Simulation summary

molybdenum mononitride (P6_3/mmc) by vdW-DF-cx -> electronic density of states near the Fermi level (within about 0.2 eV) 0.378 states/eV per atom